[PET-OMat-S (machine-learned potential)] IrCoSi₂ (P2₁, #4), (100) surface plane, 13.7 Å film: surface energy = 1.96 J/m²